Simulation summary

crystal  case  theory  remark  potential energy with respect to the substrate at rest and the projectile at infinite separation [eV]
adsorbate-free monoclinic HfO<sub>2</sub>(-111)  one impact of a neutral 5 eV H atom, incident along the normal, aimed at a point 0.1 Å from the highest Hf atom, on a line that passes 1.69 Å from O at the top and 0.10 Å from Hf 0.9 Å below the top, slab at 0 K, at the moment of the greatest force on the projectile  PBEsol on r2SCAN geometries  not checked against measurements; one trajectory, not a mean  4.73
clean W(100) surface  one impact of a neutral 8 eV He atom, incident along the normal, on a line that passes 0.42 Å from W at the top and 1.76 Å from W 1.5 Å below the top, slab at 0 K, at the moment of the greatest force on the projectile  r2SCAN  not checked against measurements; one trajectory, not a mean  7.33
clean Pt(111) surface  one impact of a neutral 14.3 eV Xe atom, incident angle 45° (0° = normal), undeflected path 1.61 Å from one Pt and 0.84 Å from a second, both in the topmost layer, sample at 0 K, frame with the highest force on the projectile  PBEsol on r2SCAN geometries  not checked against measurements; one trajectory, not a mean  3.39
a-SiO<sub>2</sub> with 1.4 free OH/nm²  one impact of a neutral 5 eV H atom, incident along the normal, on a line that passes 0.34 Å from O 0.6 Å below the top and 1.46 Å from Si 1.2 Å below the top, slab at 0 K, at the moment of the greatest force on the projectile  r2SCAN+rVV10 on r2SCAN geometries  not checked against measurements; one trajectory, not a mean; a learned potential made the glass  3.73
bare (100) face of Si with tilted dimers in p(2×2) periodicity  one impact of a neutral 50 eV Ar atom, incident at 75° from the normal, on a line that passes 1.56 Å from Si at the top and 1.55 Å from Si 0.7 Å below the top, slab at 0 K, at the moment of the greatest force on the projectile  PBEsol on r2SCAN geometries  not checked against measurements; one trajectory, not a mean  3.82
graphite(0001) slab  one impact of a neutral 5 eV Ar atom, incident angle 60° (0° = normal), undeflected path 1.80 Å from one C and 0.95 Å from a second, both in the topmost layer, sample at 0 K, frame with the highest force on the projectile  r2SCAN+rVV10 on r2SCAN geometries  not checked against measurements; one trajectory, not a mean  0.76